formula	symmetry	system	functional	remark	result	lab value
InGa2N3	P3m1	-	PET-OMat-S (machine-learned potential)	-	volume per atom 13.2 Å³ per atom	-
ZrW2	Fd-3m	+2.25% biaxial strain in the (001) plane, other dimensions held	EAM (force field)	-	strain energy Es 27.68 meV atom⁻¹; mean in-plane stress σ∥ (positive = tensile) 10.11 GPa	-
C2VW	Pmm2	under biaxial strain of -1.5% in the (100) plane	r2SCAN meta-GGA	-	volume per atom 9.6 Å³ per atom	-
ordered Ta0.5Nb0.5SF2	P4/mmm	-2% uniaxial deformation along [100]	DFT (PBE)	-	electronic DOS in a window of about ±0.2 eV centered on the Fermi energy 0.420 states/eV per atom	-
ordered Zr0.5Ti0.5O2	Cmmm	+0.75% uniaxial deformation along [010]	DFT (PBEsol)	-	harmonic mean of the directional hole effective masses 2.063 m0; strain energy Es 0.706 meV atom⁻¹; σ_uniaxial (tensile > 0) 3.000 GPa	-
vacancy-ordered double perovskite Cl6Rb2Te	-	(001) plane strained biaxially by -3.6%, remaining dimensions unchanged	DFT (PBE)	-	static dielectric constant 8.6	-
O6Si2Sn	C222	-	r2SCAN meta-GGA	doubtful: it includes the strain energy of another functional's geometry	formation energy per atom -2.50 eV atom⁻¹	-
TaNbC2	P3m1	on the lattice of TaNbN2	DFT (PBEsol)	-	average distance from each atom to its closest neighbor 2.036 Å; average nearest-neighbor distance at the 4-coordinate C site 2.047 Å	-
Ca2HP	P3m1	-	PET-OMat-S (machine-learned potential)	-	volume per atom 24.7 Å³ per atom	-
SnWO5	Cc	-3% uniaxial strain along [010]	DFT (PBEsol)	-	strain energy Es 4.648 meV atom⁻¹; σ_uniaxial (tensile > 0) -3.920 GPa	-
39R-CSi	R3m	-	mBJ	-	effective mass of electrons 0.52 m0	CSi (phase not stated): electron mass = 0.6 m_e (mean value)
LaLuO6Y2	Cm	under biaxial strain of +0.75% in the (100) plane	MACE-MPA-0 (machine-learned potential)	-	volume per atom 14.7 Å³ per atom	-